Computed values

With LAK on r2SCAN+rVV10 geometries, we obtain for 2H-phase MoS2 (P63/mmc) with 6.25% substitution of Te for S (dopant density 2.3×10²¹ cm⁻³) (layered bulk, neutral dopants in a periodic supercell, undoped r2SCAN+rVV10 lattice parameters, without SOC) (remark: not checked against measurements) an energy shift of the top of the valence band on doping, with the cores of the host atoms lined up of 0.063 eV, an unfolded weight at the valence band edge Ev of 95 %, a tellurium character of the valence band edge of 1.2 %, a CBM shift upon doping, with host-core alignment of -0.046 eV, a Bloch character retained by the conduction band edge of 95 % and a percentage contribution of tellurium to the conduction band minimum (CBM) of 4.2 %.

With TASK on r2SCAN geometries, we obtain for heavily indium-doped ZnTe (F-43m, 1.1×10²¹ dopant atoms/cm³ on 6.25% of the zinc sites) (periodic impurity array (q = 0), undoped r2SCAN+rVV10 latt. params., w/o SOC) (remark: not checked against measurements) an energy shift of the top of the valence band on doping, with the cores of the host atoms lined up of 0.016 eV, an unfolded weight at the valence band edge Ev of 98 %, an indium character of the valence band edge of 0.7 % and an exchange splitting of the valence band maximum (minority minus majority spin) of 0.027 eV.

Calculations on Sn-substituted InSb (F-43m, 3.12% Sn occupancy on the In site, 4.5×10²⁰ cm⁻³) (periodic impurity array (q = 0), undoped r2SCAN+rVV10 latt. params., w/o SOC) with r2SCAN (remark: not checked against measurements) yield an energy shift of the top of the valence band on doping, with the cores of the host atoms lined up of -0.036 eV, an unfolded weight at the valence band edge Ev of 100 %, a tin character of the valence band edge of 0.5 %, a CBM shift upon doping, with host-core alignment of -0.103 eV, a Bloch character retained by the conduction band edge of 94 % and a percentage contribution of tin to the conduction band minimum (CBM) of 3.0 %.

Calculations on Mg-substituted InSb (F-43m, 6.25% Mg occupancy on the In site, 9.0×10²⁰ cm⁻³) (periodic impurity array (q = 0), undoped r2SCAN+rVV10 latt. params., w/o SOC) with TASK on r2SCAN geometries (remark: not checked against measurements) yield an energy shift of the top of the valence band on doping, with the cores of the host atoms lined up of 0.046 eV, an unfolded weight at the valence band edge Ev of 99 %, a magnesium character of the valence band edge of 0.3 %, a CBM shift upon doping, with host-core alignment of 0.234 eV, a Bloch character retained by the conduction band edge of 93 % and a percentage contribution of magnesium to the conduction band minimum (CBM) of 0.7 %.